Simulation summary

## FeRhPt (P4/nmm)
PBEsol+DMFT results
maximum PM-phase persistent d-shell moment: 2.292 μ_B
largest instantaneous d-shell moment m_inst: 2.658 μ_B

## Cr-Fe-Ni compound CrFe₂Ni₅ (I4/mmm)
PBEsol+DMFT results
maximum PM-phase persistent d-shell moment: 2.041 μ_B
largest instantaneous d-shell moment m_inst: 2.601 μ_B

## Fe-Ir-Cu compound FeIr₉Cu₂ (P4/mmm)
PBEsol+DMFT results
maximum PM-phase persistent d-shell moment: 0.860 μ_B
largest instantaneous d-shell moment m_inst: 2.025 μ_B
quasiparticle mass enhancement 1/Z: 1.131

## vanadium platinum sulfide (VPt₂S₆) (P3̄m1), at 2 GPa
PBEsol+DMFT results
maximum PM-phase persistent d-shell moment: 1.153 μ_B
largest instantaneous d-shell moment m_inst: 2.033 μ_B
quasiparticle mass enhancement 1/Z: 2.006

## yttrium iron oxide (YFeO₃) (Imma)
PBEsol+DMFT results
maximum PM-phase persistent d-shell moment: 4.648 μ_B
largest instantaneous d-shell moment m_inst: 4.679 μ_B

## Rh-Au-Cu compound RhAu₃Cu₄ (I4/mmm)
PBEsol+DMFT results
maximum PM-phase persistent d-shell moment: 0.097 μ_B
largest instantaneous d-shell moment m_inst: 1.117 μ_B
quasiparticle mass enhancement 1/Z: 1.107

## lanthanum chromium cobalt phosphide (La₂CrCo₃P₄) (P4̄m2)
PBEsol+DMFT results
maximum PM-phase persistent d-shell moment: 2.708 μ_B
largest instantaneous d-shell moment m_inst: 3.181 μ_B

## magnesium palladium oxide (Mg₂PdO₃) (Immm), at the lattice parameters of Mg₂NiO₃
PBEsol+DMFT results
maximum PM-phase persistent d-shell moment: 1.564 μ_B
largest instantaneous d-shell moment m_inst: 1.670 μ_B

## Ni2SiO4 (Fd-3m), +1% biaxial strain in the (001) plane
PBEsol+DMFT results
maximum PM-phase persistent d-shell moment: 1.879 μ_B
largest instantaneous d-shell moment m_inst: 1.911 μ_B

## Fe₂CrCSn (P4/mmm), (001) in-plane biaxial strain of +2%
PBEsol+DMFT results
maximum PM-phase persistent d-shell moment: 1.082 μ_B
largest instantaneous d-shell moment m_inst: 2.140 μ_B
quasiparticle mass enhancement 1/Z: 2.612

## Ta-W-Cu compound TaW₂Cu (Fm3̄m)
PBEsol+DMFT results
maximum PM-phase persistent d-shell moment: 0.009 μ_B
largest instantaneous d-shell moment m_inst: 0.515 μ_B
quasiparticle mass enhancement 1/Z: 1.002

## manganese iridium germanide (Mn₂Ir₃Ge) (P6₃/mmc)
PBEsol+DMFT results
remark: not the ground state
maximum PM-phase persistent d-shell moment: 4.010 μ_B
largest instantaneous d-shell moment m_inst: 4.103 μ_B

## Cr-Ni-Al compound CrNi₆Al (P4/mmm)
PBEsol+DMFT results
maximum PM-phase persistent d-shell moment: 1.728 μ_B
largest instantaneous d-shell moment m_inst: 2.597 μ_B
quasiparticle mass enhancement 1/Z: 2.449

## cherepanovite (RhAs)
PBEsol+DMFT results
maximum PM-phase persistent d-shell moment: 0.061 μ_B
largest instantaneous d-shell moment m_inst: 1.192 μ_B
quasiparticle mass enhancement 1/Z: 1.093

## Mn-Ni-Sn compound MnNi₆Sn (P4/mmm)
PBEsol+DMFT results
maximum PM-phase persistent d-shell moment: 3.478 μ_B
largest instantaneous d-shell moment m_inst: 3.655 μ_B

## Mn₆Te₅S (R3)
PBEsol+DMFT results
maximum PM-phase persistent d-shell moment: 4.776 μ_B
largest instantaneous d-shell moment m_inst: 4.799 μ_B